| compound | space group | system | method | result | observed |
|---|---|---|---|---|---|
| Rb2PbCl2F4 | I4/mmm | - | r2SCAN | crystallographic density Dx 3.55 g/cm3; energy relative to the most stable decomposition products 9 meV atom⁻¹; cohesive energy 3.43 eV/atom | - |
| CuHg2Br5 | Cm | - | r²SCAN+rVV10 | crystallographic density Dx 6.28 g/cm3; energy relative to the most stable decomposition products 29 meV atom⁻¹; cohesive energy 2.10 eV/atom | - |
| TiFe3Co8Al4 | Pm-3m | - | r2SCAN | crystallographic density Dx 7.13 g/cm3; energy relative to the most stable decomposition products 12 meV atom⁻¹; cohesive energy 4.86 eV/atom; density of states at the Fermi energy 0.16 per eV per atom | - |
| SmAlO3 | Pnma | no spin | PBE | crystallographic density Dx 6.96 g/cm3 | SmAlO3 (perovskite, Pnma): density 7.161 g/cm³ (from unit-cell volume) |